Simulation summary

[rSCAN] Fe2Co3Si (P-3m1): calculated band gap E_g = 0.00 eV
[PBEsol] NiCoIr2 (C2/m), uniaxial strain ∥ [100]: +0.75%: V/N = 12.5 Å3/atom
[MACE-MPA-0+D3(BJ) (machine-learned potential)] NbLuBa2O6 (Fm-3m): ΔE_f = -3.33 eV per atom
[PBEsol] PtYP (P-6m2) (remark: without LO-TO splitting): ω_max(Γ) = 328 1/cm
[r2SCAN] CaZn3Al4 (P4/mmm): V/N = 18.4 Å3/atom
[PET-OMAD-S+D3(BJ) (machine-learned potential)] CdZn3O2S2 (C2), (001) in-plane biaxial strain of +2%: E(ε) − E(0) = 3.975 meV/atom, average in-plane stress (σ_xx + σ_yy)/2 (tensile > 0) = 2.002 GPa
[M06-SX] BiSeO (I4/mmm) (remark: doubtful): calculated direct gap E_g,dir = 1.606 eV
[r2SCAN] Ir2YCa (P4/mmm) (remark: without LO-TO splitting): ω_max(Γ) = 259 1/cm